rev-vdW-DF2//r2SCAN+rVV10 run on α-cristobalite SiO2(101) with 4.9 single silanols per nm², etch step (*O)2HfF2 + H2O(g) → (*O)HfF2(OH) + *OH (H2O breaking the Hf-O back bond; once the site has reacted with 1 HF; Hf in place of the reacting Si atom; the site also has a dative bond to *OH), 1.63 nm² cell (remark: not checked against measurements) finished: adsorption energy before reaction (negative if bound) = -0.89 eV, reaction energy (from the separated reactants to the product) = -0.02 eV
RPBE//r2SCAN+rVV10 run on Si(111) with one H on each top Si atom, etch step I(g) → I (on the site's own Ge), with the surface's Ge-I parted (the first reaction of I• near the Ge-Si back bond of (*Si)GeI3), 1.15 nm² cell (remark: not checked against measurements; without the halogen atom's spin-orbit coupling) finished: adsorption energy before reaction (negative if bound) = -0.22 eV, reaction energy (from the separated reactants to the product) = -0.21 eV
HSE06-D3(BJ)//r2SCAN+rVV10 run on Cl-covered Si(001)-2×1, reaction SiH4(g) + Cl* → SiH3* + HCl(g) (exchange with a surface group; the two bonds swap partners) at a surface Ge atom next to Si, 2.36 nm² cell (remark: not checked against measurements) finished: adsorption energy before reaction (negative if bound) = -0.18 eV
ωB97M-V//r2SCAN+rVV10 run on clean (001) facet of m-HfO2, etch step *HfBr2 + HBr(g) → *HfBr2-Br + H (on 1 O) (HBr splitting its H-Br bond; once the site has reacted with 2 HBr), 1.06 nm² cell (remark: not checked against measurements; the surface is metastable, as it has a lower form) finished: adsorption energy before reaction (negative if bound) = -0.30 eV